Computed values

r²SCAN+U gives inverse trirutile Cr2MoO6 a 298 K rms displacement ⟨u_c²⟩^(1/2) of chromium atoms of 0.051 Å, an rms thermal displacement of Cr atoms normal to the c axis at 298 K of 0.057 Å, a 298 K rms displacement ⟨u_c²⟩^(1/2) of molybdenum atoms of 0.050 Å, an rms thermal displacement of Mo atoms normal to the c axis at 298 K of 0.055 Å, a 298 K rms displacement ⟨u_c²⟩^(1/2) of oxygen atoms of 0.063 Å and an rms thermal displacement of O atoms normal to the c axis at 298 K of 0.070 Å.